Simulation summary

Task: estimate the GGA-PBEsol result for Hf4Pt2In5 (space group P2/m) (-1.5% biaxial strain in the (001) plane).
Answer: theoretical band gap 0.00 eV

Q: What does HSE06+D3 give for pentafluorophenylsilver (space group Cmcm) (under +3.38% shear between [001] and [100])?
A: The theoretical band gap is 4.14 eV.

Task: estimate the GGA-PBEsol result for Ni5CdAs (space group P4/mmm).
Answer: reflectance at 589 nm 61.00 %, refractive index at 589 nm 2.293, extinction coefficient at 589 nm 3.560, refractive index at 193 nm 1.457 and extinction coefficient at 193 nm 1.867

Task: estimate the HSE result for Cl₆Fe₂Pb (space group P3̄1m).
Answer: largest spin moment on one atom 3.657 μB

Q: What does MACE-MPA-0 (machine-learned potential) give for Zr3Ru2Pt (space group P4/mmm)?
A: The elastic constant C44 is 40.99 GPa, the Poisson's ratio (Hill average) is 0.398, the longitudinal speed of sound in a polycrystal is 4.709 km/s, the transverse speed of sound in a polycrystal is 1.936 km/s and the elastic Debye temperature is 248.2 K.

Task: estimate the PET-OMat-S (machine-learned potential) result for Ba₅In (space group P4/mmm).
Answer: volume 56.1 Å³/atom

Task: estimate the SevenNet-0 (machine-learned potential) result for CsAgCdTe2 (space group I-4m2).
Answer: elastic constant C44 5.05 GPa and Poisson's ratio (Hill average) 0.342

Task: estimate the GLLB-SC result for silver tetracyanoborate (space group P4̄3m) (at 1.5 gigapascals).
Answer: theoretical smallest direct gap 7.381 eV